DFT results

SnGe₁₁ (P31m), Si_Ge (site 3 of 5), 1 out of 66; r2SCAN+rVV10+SOC (remark: doubtful: it includes the strain energy of another functional's geometry); substitution energy 0.10 eV
Hf₅Te₄ (I4/m), W_Hf (13-fold site), 1 out of 15; DFT (PBEsol); substitution energy 1.97 eV
Sn2GeSi11 (Cm), In substituting for Sn (site 1 of 2), 1 in 6; r2SCAN+rVV10; substitution energy 0.38 eV
Y₂SnTe₄ (P1̄), Pb_Sn, 1 out of 5; r2SCAN meta-GGA; substitution energy -0.59 eV
Pt₂CuS₄ (P1̄), Te_S (next to 2 Cu and 2 Pt), 1 out of 24; r2SCAN+D3(BJ)+SOC (remark: doubtful: it includes the strain energy of another functional's geometry); substitution energy 0.75 eV
La₂Zn₅Sn (P2₁/m), Ba_La (15-fold site), 1 out of 8; DFT (PBEsol); substitution energy 1.26 eV
ZnInAlTe₄ (I4̄), Hg_In, 1 out of 5; GAM (remark: doubtful: it includes the strain energy of another functional's geometry); substitution energy 1.36 eV
Ag5Al3 (R3m), Li substituting for Ag (site 4 of 5), 1 in 20; MS1 (remark: doubtful: it includes the strain energy of another functional's geometry); substitution energy -0.40 eV
BiAs₂S₄ (P1), Ge_Bi (site 1 of 2), 1 out of 4; SCAN+rVV10 (remark: doubtful: it includes the strain energy of another functional's geometry); substitution energy 0.43 eV
Sc₄Zn (I4/mmm), Cd_Zn, 1 out of 5; vdW-DF-cx (remark: doubtful: it includes the strain energy of another functional's geometry); substitution energy 0.27 eV
FeCo₂Ni₂ (I4mm), Au_Co (next to 8 Co and 4 Fe), 1 out of 18; DFT (PBEsol); substitution energy 0.69 eV
Sc10Sn3Sb3 (P31m), Al substituting for Sb, 1 in 9; r2SCAN+D3(BJ); substitution energy 1.49 eV
Ga6N2PAs3 (P1), O substituting for N (site 2 of 2), 1 in 4; r2SCAN meta-GGA; substitution energy -1.95 eV
CuInSTe (Cc), Br_Te, 1 out of 8; r2SCAN meta-GGA; substitution energy 0.44 eV
TiNbMnRu (P4mm), vanadium at the Mn position, 1 out of 8; HSE06 hybrid DFT (remark: doubtful: it includes the strain energy of another functional's geometry); substitution energy -0.70 eV
Cu₃AsS₄ (I4̄2m), Hg_Cu (site 1 of 2), 1 out of 15; DFT (PBEsol); substitution energy 0.77 eV
SnGe₄Si (P1), As_Sn (next to 2 Ge and 2 Si), 1 out of 4; r2SCAN+rVV10+SOC (remark: doubtful: it includes the strain energy of another functional's geometry); substitution energy 0.40 eV
HfSe3, I substituting for Se (3-fold site) in a sheet, 1 in 48; PET-OMAD-S (machine-learned potential); substitution energy 0.13 eV
cubic magnesium nitride, Co_Mg, 1 out of 24; MS-PBEl (remark: doubtful: it includes the strain energy of another functional's geometry); substitution energy 2.10 eV
tau-manganese aluminum, Ag_Mn, 1 out of 16; HSE06 hybrid DFT (remark: doubtful); substitution energy 0.21 eV
W₂TiSi₂C₅ (R3m), Ge_Si (site 2 of 2), 1 out of 8; r2SCAN meta-GGA; substitution energy 1.22 eV
Mo₂GaC MAX phase (P6₃/mmc), W_Mo, 1 out of 16; HSE06 hybrid DFT; substitution energy 0.41 eV
iron(III) fluoride (I4₁/amd), Zn_Fe, 1 out of 8; r2SCAN meta-GGA; substitution energy 2.30 eV
Zr3FeSi3 (C2/m), Mn substituting for Fe, 1 in 6; DFT (PBEsol); substitution energy 0.35 eV
Ca2Pt3PdAl4 (P-4m2), Ag substituting for Pt (4-fold site), 1 in 12; r2SCAN meta-GGA; substitution energy 2.09 eV
cesium lead bromide (R3̄c), Ga_Pb, 1 out of 6; r2SCAN meta-GGA; substitution energy 1.39 eV
WC-type NbN (P-6m2), Y substituting for Nb, 1 in 18; r2SCAN meta-GGA; substitution energy 1.35 eV
Ir2AgZn9 (P4/mmm), Cd substituting for Zn (site 1 of 4), 1 in 36; PET-OMat-S (machine-learned potential); substitution energy 0.23 eV
MgScZr₂C (P4/mmm), N_C, 1 out of 6; MACE-MPA-0 (machine-learned potential); substitution energy -2.31 eV
Ba₂Sc₂O₅ (Pbam), Sr_Ba, 1 out of 8; PET-OMat-S (machine-learned potential); substitution energy -0.12 eV
CaAg₂ (Imma), Hf_Ca, 1 out of 8; optB86b-vdW (remark: doubtful: it includes the strain energy of another functional's geometry); substitution energy 1.98 eV
Sc₅S₇ (C2/m), O_S (site 4 of 4), 1 out of 21; r2SCAN+D3(BJ)-ATM; substitution energy -1.18 eV